compound & space group & system & method & remark & mean Fermi velocity [×10⁵ m/s] \\
\hline
LuB2C & Pbam & r2SCAN structure, axes c < a < b & r2SCAN with spin–orbit coupling & - & 6.38 \\
La$_3$TiBi$_5$ & P6$_3$/mcm & r2SCAN structure & LAK & without dispersion, so weakly bound layers or chains may lie too far apart & 6.93 \\
LiPdAl2 & Fm-3m & r2SCAN structure & PBEsol & - & 11.1 \\
ScAg$_2$ & I4/mmm & r2SCAN structure & r2SCAN with spin–orbit coupling & - & 6.55 \\
YPd$_2$Si & Pnma & r2SCAN structure, axes c < b < a & LAK & - & 3.58 \\
La7Ni3 & P63mc & r2SCAN structure & r2SCAN with spin–orbit coupling & - & 2.05 \\
Ni$_2$CuSb & Fm$\bar{3}$m & r2SCAN structure & r2SCAN with spin–orbit coupling & the lattice has imaginary phonons at 295 K in one or more functionals & 6.88 \\
breithauptite (nickel monoantimonide) & - & r2SCAN structure & HSE06 & - & 11.0 \\
1T-nickel ditelluride & P$\bar{3}$m1 & r2SCAN structure & HSE06 & without dispersion, so weakly bound layers or chains may lie too far apart & 7.77 \\
Ca$_3$Pb & Pm$\bar{3}$m & r2SCAN structure & r2SCAN & its Fermi surface is small, so slight doping could change this greatly; it has a gap, or nearly one, in some functional, so may be no metal; the lattice has imaginary phonons at 295 K in one or more functionals & 2.59 \\
Li$_2$AgGe & R$\bar{3}$m & r2SCAN structure & r2SCAN & - & 9.34 \\
Nb7Ru6B8 & P6/m & r2SCAN structure & LAK & - & 3.04 \\
Nb6Zn7 & R-3m & r2SCAN structure & PBEsol & - & 2.89 \\
LaIr$_2$B$_2$C & I4/mmm & r2SCAN structure & PBEsol & - & 5.75 \\
CsCl-type RuGa & - & r2SCAN structure & PBEsol & - & 6.57 \\
YSn$_2$ & Cmcm & r2SCAN structure, axes c < a < b & r2SCAN with spin–orbit coupling & - & 8.21 \\